{"formula": "N8Nb5Ta2V", "sg": "P3m1, trigonal", "case": "at p = 6 GPa", "xc": "DFT-r2SCAN", "cell parameter a [Å]": 3.114, "c-axis length [Å]": 23.71, "mass per unit volume [g/cc]": 8.249, "avg. NN distance r_NN [Å]": 1.942, "min. V–1NN distance [Å]": 1.838, "longest center-to-vertex distance in the V coordination polyhedron [Å]": 1.903}
{"formula": "ordered Sn0.75Ge0.25O2", "sg": "Pmmm, orthorhombic", "xc": "DFT-PBEsol", "cell parameter a [Å]": 3.142, "unit-cell parameter b [Å]": 6.608, "c-axis length [Å]": 6.673, "mass per unit volume [g/cc]": 6.673, "avg. NN distance r_NN [Å]": 1.997, "min. Ge–1NN distance [Å]": 1.937}
{"formula": "BNi4Pr", "sg": "P6/mmm, hexagonal", "observed": "a = 5.063 Å (298 K)", "xc": "DFT-PBE", "cell parameter a [Å]": 5.070, "c-axis length [Å]": 6.984}
{"formula": "Li2MnFeO4", "sg": "I-4m2", "case": "+2% uniaxial strain along [110]", "xc": "DFT-PBE", "cell parameter a [Å]": 4.115, "c-axis length [Å]": 8.558, "mass per unit volume [g/cc]": 4.324, "avg. NN distance r_NN [Å]": 2.011, "min. Li–1NN distance [Å]": 2.059, "longest center-to-vertex distance in the Li coordination polyhedron [Å]": 2.219}
{"formula": "CoCrSi2", "sg": "P2_1, monoclinic", "xc": "DFT-PBE", "cell parameter a [Å]": 4.560, "unit-cell parameter b [Å]": 4.450, "c-axis length [Å]": 4.564, "mass per unit volume [g/cc]": 5.992, "avg. NN distance r_NN [Å]": 2.305, "lattice parameter β (conventional cell) [degrees]": 90.23}
{"formula": "ordered NbAs0.5P0.5", "sg": "Pc, monoclinic", "case": "-0.75% biaxial strain parallel to (001)", "xc": "DFT-PBE", "cell parameter a [Å]": 4.787, "unit-cell parameter b [Å]": 4.787, "c-axis length [Å]": 6.303, "mass per unit volume [g/cc]": 7.250, "avg. NN distance r_NN [Å]": 2.562, "min. As–1NN distance [Å]": 2.574}
{"formula": "HfO5W", "sg": "Pmn2_1, orthorhombic", "case": "at p = 2.5 GPa", "xc": "DFT-PBE", "cell parameter a [Å]": 3.843, "unit-cell parameter b [Å]": 3.924, "c-axis length [Å]": 13.28, "mass per unit volume [g/cc]": 7.333, "avg. NN distance r_NN [Å]": 1.898}
{"formula": "O4SnZn3", "sg": "P3m1, trigonal", "case": "at p = 4 GPa", "xc": "DFT-PBEsol", "cell parameter a [Å]": 3.232, "c-axis length [Å]": 11.29, "mass per unit volume [g/cc]": 6.162, "avg. NN distance r_NN [Å]": 1.989, "min. O–1NN distance [Å]": 1.945, "longest center-to-vertex distance in the O coordination polyhedron [Å]": 2.243}